Simulation summary

crystal, space group, case, functional, result
CrAg3S4, #121, "neutral V_Ag center (site 1 of 2), 32-atom supercell", HSE06 hybrid DFT, average DOS within approximately ±0.4 eV of the Fermi level 0.301 states/eV per atom; spin polarisation of the electronic states near the Fermi level 74.48 %; total magnetic moment per cell 3 μB; largest atomic spin magnetic moment 1.974 μB
CoZnSn, Ama2, -, r2SCAN meta-GGA, average volume per atom 16.8 Å³/atom
SnPtS4, #164, "As_S center (site 1 of 4), 1 in every 24 substituted", r2SCAN+D3(BJ), "cell parameter a 3.622 angstrom; unit-cell parameter c 21.40 angstrom; doped-site bond distance d_avg, averaged over the 3 nearest neighbours 2.654 angstrom; relative change in volume per atom -1.978 %"
V4AlSe8, #216, -, DFT (PBEsol), bulk modulus B0 74 GPa